Within DFT (r2SCAN), a periodically ordered alloy containing 1 Pt_Cu per 16 Cu lattice sites in Cu (No. 225) (neutral Im-3m Cu₁₅Pt cell, [110] uniaxial tensile loading, all other stresses relaxed to zero) is found to have a true tensile stress (at 1% tensile strain) of 1.45 GPa, a true tensile stress (at 2.5% tensile strain) of 3.21 GPa, a true tensile stress (at 5% tensile strain) of 5.00 GPa, a true tensile stress (at 6.2% tensile strain) of 5.38 GPa, a true tensile stress (at 7.5% tensile strain) of 5.51 GPa and a true tensile stress (at 8.8% tensile strain) of 5.30 GPa.
Within DFT (r2SCAN), a periodically ordered alloy containing 1 Ti_Mo per 16 Mo lattice sites in Mo (No. 229) (charge-neutral Mo₁₅Ti cell with Pm-3m symmetry, uniaxial tensile loading along [100], all other stress components relaxed to zero) is found to have a true tensile stress (at 1% tensile strain) of 3.78 GPa, a true tensile stress (at 2.5% tensile strain) of 9.10 GPa, a true tensile stress (at 5% tensile strain) of 17.0 GPa, a true tensile stress (at 7.5% tensile strain) of 23.5 GPa, a true tensile stress (at 10% tensile strain) of 28.5 GPa and a true tensile stress (at 12.5% tensile strain) of 30.9 GPa.